DFT results

PET-OMat-S (machine-learned potential) run on orthorhombic MgCdSeTe (space group Pmn21), in the unit cell of HgMgSeTe finished: isotropic shear modulus μ (Hill approximation) = 14.60 GPa, Hill-averaged Young's modulus = 38.74 GPa, ν_VRH = 0.327, aggregate compressional wave velocity V_P = 3.554 km/s, polycrystalline shear wave velocity = 1.803 km/s, elastic Debye temperature θ_D = 190.0 K
SevenNet-l3i5 (machine-learned potential) run on tetragonal Cu2PdIr3 (space group P4mm) finished: isotropic shear modulus μ (Hill approximation) = 65.50 GPa, Hill-averaged Young's modulus = 176.2 GPa, elastic tensor component C11 = 315.6 GPa, elastic tensor component C12 = 116.8 GPa, elastic tensor component C13 = 166.4 GPa, elastic tensor component C33 = 198.3 GPa
r²SCAN run on monoclinic HfLi2K2Te4 (space group C2/m) finished: isotropic shear modulus μ (Hill approximation) = 16.13 GPa, Hill-averaged Young's modulus = 40.13 GPa, ν_VRH = 0.244, aggregate compressional wave velocity V_P = 3.157 km/s, polycrystalline shear wave velocity = 1.837 km/s
GGA-PBEsol run on Ac2SeH4 (space group R-3m), on the lattice of Ac2SH4 finished: isotropic shear modulus μ (Hill approximation) = 39.22 GPa, Hill-averaged Young's modulus = 101.0 GPa, elastic tensor component C11 = 150.6 GPa, elastic tensor component C12 = 54.69 GPa, elastic tensor component C13 = 42.43 GPa
PET-OMat-S (machine-learned potential) run on LiCrS2 (space group C2/m) finished: isotropic shear modulus μ (Hill approximation) = 37.35 GPa, Hill-averaged Young's modulus = 92.81 GPa, maximum phonon frequency at Γ (simulation cell) = 349.2 cm⁻¹, ν_VRH = 0.242, aggregate compressional wave velocity V_P = 5.839 km/s, polycrystalline shear wave velocity = 3.404 km/s
GGA-PBEsol run on rhombohedral Zn2Hg2CdTe5 (space group R3m) finished: isotropic shear modulus μ (Hill approximation) = 16.54 GPa, Hill-averaged Young's modulus = 44.09 GPa, elastic tensor component C11 = 65.59 GPa, elastic tensor component C12 = 33.88 GPa, elastic tensor component C13 = 29.04 GPa, elastic tensor component C33 = 81.59 GPa
LDA+SOC run on tetragonal LaKCl4 (space group P4/mmm), in the unit cell of KLaBr4 finished: isotropic shear modulus μ (Hill approximation) = 10.70 GPa, Hill-averaged Young's modulus = 25.91 GPa, elastic tensor component C11 = 42.11 GPa, elastic tensor component C12 = 17.15 GPa, elastic tensor component C13 = 1.67 GPa
PET-OMat-S (machine-learned potential) run on tetragonal Fe5ZrTi4 (space group P4/mmm), under 6 GPa finished: isotropic shear modulus μ (Hill approximation) = 86.15 GPa, Hill-averaged Young's modulus = 226.1 GPa, elastic tensor component C11 = 355.8 GPa, elastic tensor component C12 = 103.4 GPa, elastic tensor component C13 = 137.0 GPa, elastic tensor component C33 = 341.6 GPa
N12 run on hexagonal BiPbRb (space group P63mc) finished: isotropic shear modulus μ (Hill approximation) = 8.44 GPa, Hill-averaged Young's modulus = 21.48 GPa, elastic tensor component C11 = 28.49 GPa, elastic tensor component C12 = 12.26 GPa, elastic tensor component C13 = 10.08 GPa
PET-MAD-S 1.6 (machine-learned potential) run on Y4AsC2Se (space group P2/m) finished: isotropic shear modulus μ (Hill approximation) = 60.00 GPa, Hill-averaged Young's modulus = 148.0 GPa, ν_VRH = 0.233, aggregate compressional wave velocity V_P = 5.611 km/s, polycrystalline shear wave velocity = 3.309 km/s, elastic Debye temperature θ_D = 400.8 K
MACE-MPA-0 (machine-learned potential) run on orthorhombic Ir2Co3PtFe2 (space group Pmmm) finished: isotropic shear modulus μ (Hill approximation) = 106.5 GPa, Hill-averaged Young's modulus = 273.3 GPa, ν_VRH = 0.283, aggregate compressional wave velocity V_P = 5.026 km/s, polycrystalline shear wave velocity = 2.763 km/s, elastic Debye temperature θ_D = 390.8 K
PET-OMAD-S (machine-learned potential) run on monoclinic Sn7STe6 (space group C2/m) finished: isotropic shear modulus μ (Hill approximation) = 21.75 GPa, Hill-averaged Young's modulus = 56.28 GPa, ν_VRH = 0.294, aggregate compressional wave velocity V_P = 3.391 km/s, polycrystalline shear wave velocity = 1.832 km/s, elastic Debye temperature θ_D = 196.3 K